| Crystal | Symmetry | Theory | Remark | Enthalpy of formation [eV atom⁻¹] |
|---|---|---|---|---|
| MnZn3Te4 | P-42m | r²SCAN | - | -0.57 |
| ZrTiSn | #129 | vdW-DF3-opt2 | doubtful: it includes the strain energy of another functional's geometry | -0.47 |
| ordered InAs0.8Sb0.2 | #160 | r²SCAN | - | -0.34 |
| Cs2SrMgBi2 | #115 | HSE06 | - | -0.68 |
| Ti3WIr2 | P4/mmm | MACE-MPA-0 (machine-learned potential) | - | -0.63 |
| Nb2Co3NiSi4 | #21 | PBEsol | - | -0.63 |
| ordered K0.5Rb0.5AlSi | #99 | HSE06 | doubtful: it includes the strain energy of another functional's geometry | -0.09 |
| CaLaPd | Cmcm | optB86b-vdW | doubtful: it includes the strain energy of another functional's geometry | -0.52 |
| BaSrW2O8 | I-4 | LDA | doubtful: it includes the strain energy of another functional's geometry | -2.93 |
| ordered Cs0.5K0.5TaO3 | #225 | revTPSS | doubtful: it includes the strain energy of another functional's geometry | -2.49 |
| barium magnesium fluoride (BaMgF4) | #63 | r²SCAN | - | -4.01 |
| MgAgIn | F-43m | optPBE-vdW | - | -0.10 |
| LaHf2Ga2 | #139 | SG4 | - | -0.39 |
| Ca2ThTe4 | #65 | r2SCAN+D3(BJ)-ATM | - | -1.69 |
| BeCdSe2 | #122 | r2SCAN+D4 | - | -0.83 |
| MnCo4Pd | P2/m | PBEsol | - | 0.10 |
| LaPt5P | #123 | r²SCAN | - | -0.71 |
| YZr2Rh2Pt | #139 | PET-MAD-S 1.6 (machine-learned potential) | - | -0.97 |
| ordered Hf0.25Zr0.75Au2 | #71 | PET-OMAD-S (machine-learned potential) | - | -0.63 |
| SrHfAu2 | #123 | r²SCAN | - | -0.57 |
| BaMgSeS | #25 | PBEsol | - | -1.71 |
| ordered BeS0.2Te0.8 | #44 | HSE06 | - | -0.59 |
| CsLiHgTe2 | #67 | rev-vdW-DF2 | - | -0.80 |
| Zr2V2CN | #10 | r2SCAN+D3(BJ) | - | -0.91 |
| VFe2Al | #225 | WC | - | -0.47 |
| CaHfTiPt2 | #119 | SCAN+rVV10 | - | -1.07 |
| NaCd2InSe2S2 | #42 | PBEsol | - | -0.70 |
| CuSnAsSb | #160 | r²SCAN | - | 0.09 |
| MgLi2SnS4 | I-42m | PBEsol | - | -1.06 |
| Sn3Si2C3 | #42 | vdW-DF2 | - | 0.61 |
| YLuSbTe | #12 | HSE06 | - | -1.41 |
| AgZnAlSe3 | Cm | r²SCAN | - | -0.75 |